{"compound": "a bilayer of SnSSe (Se-Sn-S from the bottom) on GaSe sliding from AbbA BcA to AbbA CaB stacking", "system": "sites lettered from the bottom, anions in capitals, strained to a common lattice", "method": "HSE06-D3(BJ) on r2SCAN+rVV10 geometries", "remark": "not checked against measurements", "change in the electrostatic potential jump, upper minus lower vacuum [mV]": 39.2, "switchable 2D polarization (half the absolute change in out-of-plane dipole moment per unit area) [pC/m]": 0.173}
{"compound": "V_Ge near the SiO2/Si0.5Ge0.5(001) interface with Si0.5Ge0.5 coherently strained to Si", "system": "3.3 Å within the Si0.5Ge0.5 at interface 2, 2×Ge + 2×Si bonds at the site, E_F = VBM(Si0.5Ge0.5), referenced to Ge", "method": "r2SCAN meta-GGA", "remark": "one site in one model; not converged with the cell's size; not checked against measurements", "defect formation energy E_f for q = +1 [eV]": 3.68}
{"compound": "reaction CH* → C* + H* on Co/Si-terminated CoSi(100) precovered with 15.4 Si per nm²", "system": "A = 1.17 nm²", "method": "harmonic transition-state theory on RPBE//rev-vdW-DF2", "log10 k_fwd (s⁻¹) at 200 °C": -7.7, "log10 k_fwd (s⁻¹) at 300 °C": -4.0, "log10 k_fwd (s⁻¹) at 400 °C": -1.4}
{"compound": "β-Si3N4(0001) with NH2 and NH coverages of 6.0 and 6.0 nm⁻²", "system": "band of the antisymmetric Si-N stretch of N bonded to Hf and three Si (mixed with the Si-N stretch of NH bonded to Hf and Si; the lower in wavenumber of 2 such; one mode per cell) at the reacting site after the step N-Hf(NH2)(NMe2)2* + NH3 → N-Hf(NH2)2(NMe2)* + HNMe2 (earlier: Hf(NMe2)4 binds at N-H and loses NMe2 as HNMe2, then NH3 replaces the grafted group's NMe2 with NH2, releasing HNMe2), simulation cell of 1.5 nm²", "method": "rev-vdW-DF2", "remark": "such values missed their lab check in r2SCAN+rVV10; the product may have lower forms", "harmonic frequency [cm^-1]": 862}
{"compound": "zinc-blende GaAs", "space_group": "#216", "system": "tellurium–magnesium complex (Te_{As}–Mg_{Ga}), charge 0, atom: Mg with 3 As at 2.51 Å and 1 Te at 2.75 Å, part of the defect", "method": "r2SCAN ΔSCF", "remark": "such values missed their lab check, which had only other elements; one k-point can split like atoms by about 0.3 eV; the frozen core may make Mg's shifts 10 to 20% too large", "Mg 2p binding energy minus that of magnesium substituting for gallium in charge state -1 [eV]": 0.48, "Mg 2p initial-state CLS vs. Mg_Ga (q = -1) [eV]": 0.47, "core-hole screening contribution to the Mg 2p binding-energy shift with respect to substitutional Mg_Ga with charge -1 [eV]": 0.01}
{"compound": "HfZrO4", "space_group": "#7", "system": "gallium–gallium complex (Ga_{Hf}–Ga_{Hf}), polar orthorhombic phase, Hf and Zr in alternate (001) planes, charge -1, spin 1/2, about C1 symmetry, nucleus: Ga with 4 O at 1.90 to 1.97 Å, part of the defect, 2.7 Å from the atom with the most spin", "method": "r2SCAN on HSE06 geometries", "remark": "this charge is never the stable one", "⁶⁹Ga quadrupole coupling constant [MHz]": 23.0, "atomic spin population (Voronoi partitioning) [electrons]": -0.002}
{"compound": "rock salt GaN with Li on 2.08% of the cation sites and Si on 4.17% of the cation sites", "system": "stress-free, one quasi-random Ga45Si2LiN48 cell", "method": "r2SCAN+rVV10", "mean net Bader charge of Ga [e]": 1.76, "mean net Bader charge of Li [e]": 0.89, "mean net Bader charge of Si [e]": 3.11, "mean net Bader charge of N [e]": -1.80}
{"compound": "IrAl", "space_group": "#221", "system": "scandium diffusion by exchange with a vacancy, substituting for Al, as a complex with a vacant Al site", "method": "PBEsol on r2SCAN geometries", "remark": "the same calculation in r2SCAN missed its lab check", "E_a for diffusion at constant c_v [eV]": 3.09}
{"compound": "a bilayer of BiTeI (Te-Bi-I from the bottom) on BiTeI (I-Bi-Te from the bottom) in AcB AcB stacking", "system": "sites lettered from the bottom, anions in capitals", "method": "rev-vdW-DF2", "remark": "not checked against measurements; sensitive to the choice of valence shells", "ΔE relative to AcB CbA stacking [meV per unit cell]": -32.56, "vertical distance between the nearest atomic planes of adjacent layers [Å]": 2.939}
{"compound": "MnP-structure PtSi(010) / 7-plane N-terminated rock-salt TiN(111) / MnP-structure PtSi(010)", "system": "stacking sequence from the bottom, 3:13:3 surface-cell match, coherency strain at most 2.8%, relative azimuthal rotation of close-packed rows between neighbours 1° then 1°", "method": "DFT (PBEsol)", "remark": "the same calculation in r2SCAN missed its lab check; an idealized interface; a lower structure may exist", "lower-interface work of adhesion, PtSi/TiN [J/m²]": 2.55}
{"compound": "baddeleyite-type HfO2", "system": "hydrogen–indium complex (H_{i}–In_{Hf}), charge -1, spin 1/2, about C1 symmetry, nucleus: O with 4 Hf at 2.12 to 2.28 Å, 2.14 Å from the atom with the most spin", "method": "r2SCAN on HSE06 geometries", "remark": "this charge is never the stable one; in a test radical the isotropic part was over 25% off the all-electron value", "a_iso(¹⁷O) [MHz]": -8.26, "anisotropic part b of the ¹⁷O hyperfine interaction (A∥ = a_iso + 2b) [MHz]": -6.79}
{"compound": "TiSi2", "space_group": "#70", "system": "randomly distributed Ta_Ti substitutional defects, 2.9 defects per 100 lattice sites, i.e. 9% of the Ti sublattice", "method": "LDA on PBEsol geometries", "electronic density of states at the Fermi energy, N(E_F) [states/(eV atom)]": 0.35}
{"compound": "wurtzite (B4) ZnO with a bare (10-10) surface", "system": "reacted GeH4 (split into GeH3 (on O) and H (on Zn)), surface coverage 0.75 nm⁻²", "method": "r2SCAN on r2SCAN+rVV10 geometries", "remark": "other products may be lower", "adsorbate-induced VL shift vs. the surface before adsorption [eV]": -0.16}
{"compound": "clean In2O3(111) (bixbyite, space group Ia-3)", "system": "Si atom (in F3Si; bonded to 3 F, and to O of the surface) of reacted SiF4 (split into F3Si (on O) and F (on In)), surface coverage 0.56 nm⁻²", "method": "HSE06 ΔSCF on r2SCAN+rVV10 geometries", "remark": "its lab check passed, but had no case like this; other products may be lower", "Si 2p3/2 binding energy (referenced to the vacuum level of the adsorbate-free surface, calibrated to one measured line) [eV]": 109.05}
{"compound": "amorphous In-Ga-Zn oxide (In:Ga:Zn = 3:1:1)", "system": "O atom (bonded to 2 In and 1 Zn; 2.73 Å from the defect) at interstitial H (charge -1; as H on metal; nearest metals In at 1.8 Å, In at 1.9 Å, In at 3.1 Å, In at 3.3 Å and Ga at 3.4 Å)", "method": "r2SCAN meta-GGA", "remark": "such values missed their lab check; a learned potential made the glass; usually not the lowest form at this charge", "electric quadrupole coupling constant C_Q of the O-17 nucleus [MHz]": 5.39, "electric field gradient asymmetry parameter": 0.37}
{"compound": "C-doped AlP (F-43m, 3.8×10²⁰ cm⁻³, 1.56% of P sites substituted)", "system": "non-SOC calculation, ordered array of neutral impurities, host at its undoped r2SCAN lattice constants", "method": "LAK on r2SCAN geometries", "remark": "the same calculation in HSE06 missed its lab check", "computed band-gap change ΔE_g for jellium hole doping of the pure host to the same carrier concentration [eV]": 0.013, "optical effective mass of the undoped host with the same number of holes in a jellium background [mₑ]": 0.661, "unscreened plasma energy of the pristine host with as many holes and a uniform compensating background charge [eV]": 0.890}
{"compound": "amorphous mixed oxide of indium, gallium and zinc in the atomic proportions 2:1:2", "system": "Zn atom (bonded to 4 O; 3.50 Å from the defect) at interstitial H (charge -1; as H on metal; nearest metals Zn at 1.7 Å, Zn at 1.7 Å, In at 3.2 Å, In at 3.2 Å and Zn at 3.5 Å)", "method": "r2SCAN meta-GGA", "remark": "not checked against measurements; a learned potential made the glass; usually not the lowest form at this charge; without the cell's charged background, about 0.2 eV higher per unit of positive charge; with the core hole its sign may differ", "ΔE_B(Zn 1s, initial state) with respect to the pristine-film Zn average [eV]": 0.14, "Zn 1s binding energy shift in the initial-state approximation, relative to the same atom without the defect [eV]": -0.04}
{"compound": "4H-SiC", "system": "silicon-site iron (Fe_{Si}), hexagonal Si position in the 4H lattice, charge q = -1, 5 unpaired e⁻", "method": "HSE06 (partly with r2SCAN force constants) + T-matrix", "remark": "not checked against measurements; the defect's scattering is probably a little low; a charged defect's resonance can depend on the cell's size; leaves out scattering by the defect's spin or reorientation", "lowest phonon scattering resonance frequency (sharp or broad) from phase-shift analysis [THz]": 6.6}
{"compound": "monoclinic ZrO2", "space_group": "#14", "system": "titanium–nitrogen complex (Ti_{Zr}–N_{O}), charge 0, spin 1/2, on the O site with 3 Zr at a mean 2.09 Å, about C1 symmetry, nucleus: O with 3 Zr at 2.05 to 2.16 Å, 2.83 Å from the atom with the most spin", "method": "PBEsol on HSE06 geometries", "remark": "this charge is never the stable one", "a_iso(¹⁷O) [MHz]": -3.93, "anisotropic part b of the ¹⁷O hyperfine interaction (A∥ = a_iso + 2b) [MHz]": -5.13, "¹⁷O quadrupole coupling constant [MHz]": -0.49, "atomic spin population (Voronoi partitioning) [electrons]": 0.033}
{"compound": "aqueous-phase scission of the aluminum–phosphorus bond in AlCl2(H2O)-PH2 (a molecular model for AlP) by the OH⁻ ion", "system": "1 M etchant, +3 explicit H2O, hydrolytic cleavage", "method": "ωB97M-V/SMD//B3LYP-D4", "remark": "this method missed its lab check; includes the metal's uptake of water; the metal may hold too few waters", "electronic energy of the pre-reaction complex with respect to the separated reactants [kJ mol⁻¹]": -148.3, "electronic energy of the transition state relative to the separated reactants (Al-P breaks and H transfer) [kJ/mol]": -100.6, "electronic energy change from the isolated reactants to the product complex [kJ mol⁻¹]": -217.3}
{"compound": "alpha-Al2O3", "system": "magnesium–chlorine complex (Mg_{Al}–Cl_{O}), charge 0, atom: Mg with 5 O at 1.87 to 2.21 Å and 1 Cl at 2.29 Å, part of the defect", "method": "PBEsol ΔSCF on r2SCAN geometries", "remark": "such values missed their lab check, which had only other elements; the frozen core may make Mg's shifts 10 to 20% too large", "Mg 2p binding energy minus that of magnesium substituting for aluminum in charge state -1 [eV]": 0.72}
{"compound": "bare a-InGaZnO4", "system": "one impact of a neutral 15 eV Ar atom, normal incidence, aimed 0.1 Å from the highest In atom, on a line passing 1.69 Å from O at the top and 0.10 Å from In 1.2 Å below the top, slab at 0 K, at the moment of greatest force on the projectile", "method": "r2SCAN meta-GGA", "remark": "not checked against measurements; one trajectory, not a mean; a learned potential made the glass", "potential energy relative to the slab at rest and the projectile at infinity [eV]": 10.71}
{"compound": "wurtzite-type GaN with lutetium substituted on 33.3% of the cation sites", "system": "(0001) epitaxial film, +2% biaxial strain, alloy modeled by one Ga32Lu16N48 SQS", "method": "DFT-LDA", "remark": "the same calculation in r2SCAN+rVV10 missed its lab check", "ε_∞,⊥": 6.34, "high-frequency dielectric constant parallel to the c axis": 6.49}
{"compound": "reaction HCHO* → CH2* + O* on Ru(0001) precovered with 1.3 DMBD per nm²", "system": "1.59 nm² cell, dmbd: 2,3-dimethylbutadiene", "method": "harmonic transition-state theory on r2SCAN+rVV10//rev-vdW-DF2", "remark": "the same calculation in rev-vdW-DF2 missed its lab check on clean surfaces' barriers", "log10 k_fwd (s⁻¹) at 200 °C": 3.2, "log10 k_fwd (s⁻¹) at 300 °C": 5.0, "log10 k_fwd (s⁻¹) at 400 °C": 6.3, "log10 of the backward rate constant in site⁻¹ s⁻¹ at 300 °C and unit coverages": -6.7}
{"compound": "antipolar orthorhombic (Pbca) HfO2 with Y on 6.25% of the cation sites and compensating vacancies on 1.56% of the O sites", "system": "clamped to the polar phase's (111) plane at +1% biaxial strain, in its own lowest orientation, one quasi-random Hf30Y2O63 cell", "method": "r2SCAN+rVV10", "unit-cell volume per cation site [Å^3]": 33.78, "mean of the two in-plane normal stresses (positive in tension) [GPa]": 4.3}
{"compound": "amorphous gallium zinc oxide with an atomic Ga:Zn ratio of 5:1", "system": "12 Zn atoms, non-defective cell, melt-quench realization 8", "method": "r2SCAN meta-GGA", "remark": "not checked against measurements; a learned potential made the glass", "SD over atoms of the Zn 1s chemical shift (initial state) [eV]": 0.32, "lowest initial-state Zn 1s core-level shift (CLS) with respect to the mean binding energy [eV]": -0.47, "ΔBE_max(Zn 1s) (initial-state approximation, referenced to the site average) [eV]": 0.44}
{"compound": "Ir interstitial in hydrogenated amorphous silicon (a-Si:H, 10 at.% H)", "system": "for q = 0, averaged over cells with only the lowest-energy site of each counted", "method": "r2SCAN meta-GGA", "remark": "a learned potential made the glass; an electronic state is unsure", "net spin moment [μ_B]": 1}
{"compound": "Cd-doped GaP (F-43m, 7.7×10²⁰ cm⁻³, 3.12% of Ga sites substituted)", "system": "neutral dopants in a periodic supercell, undoped r2SCAN lattice parameters", "method": "r2SCAN meta-GGA", "remark": "the same calculation in HSE06 missed its lab check", "change in conductivity effective mass on including SOC (pristine host, rigid-band model, same hole density) [%]": 5}
{"compound": "otherwise bare Si(001)-(2×1)", "system": "reaction Ga(CH3)2* → GaCH3* + CH3* (decomposition of an adsorbed fragment; the group's CH3 moves to a surface Si atom that is three or more bonds from its site, and its Ga atom bonds to a surface Si atom that is two bonds from its site) at the two atoms of one dimer (Si-Ga(CH3)2 and Si-CH3), surface supercell of 2.36 nm²", "method": "transition-state theory on HSE06-D3(BJ)//r2SCAN+rVV10", "remark": "r2SCAN+rVV10 missed its lab check on barriers; a state with two lone dangling bonds may have a lower, spin-polarized form; the reference surface relaxed to a lower form", "log10 of the rate constant in s⁻¹ at 400 °C": 10.6, "log10 of the rate constant in s⁻¹ at 600 °C": 11.0, "log10 of the rate constant in s⁻¹ at 800 °C": 11.2, "log10 of the rate constant in s⁻¹ at 1000 °C": 11.4}
{"compound": "dissociation of adsorbed SiI3CH2CHCH2 into adsorbed SiI2CH2CHCH2 and I on the Co/Si-terminated CoSi2(110) surface", "method": "optB88-vdW//rev-vdW-DF2", "remark": "not checked against measurements", "reaction energy with each species adsorbed separately [eV]": -1.44}
{"compound": "interstitial H near the interface of amorphous Al2O3 on ZnO(11-20)", "system": "1.9 Å into the amorphous Al2O3 from interface 1, bonded to 1 O at charge +1, bonded to 1 Al at charge -1", "method": "HSE06 hybrid DFT", "remark": "one site in one model; a metastable level; this method missed its lab check; includes rebonding", "defect level above the ZnO VBM for a change of charge from -1 to 0 with atoms frozen in the initial-state geometry [eV]": 0.07, "lattice relaxation energy following the vertical -1 → 0 transition [eV]": 1.64, "mass-weighted distortion ΔQ (0/-1) [amu^½ Å]": 6.4}
{"compound": "CH2OH* → CHOH* + H* on Si-terminated HfSi(210) (b < c < a)", "method": "optB88-vdW//rev-vdW-DF2", "remark": "the same calculation in rev-vdW-DF2 missed its lab check", "E_a from the adsorbed reactant [eV]": 0.87}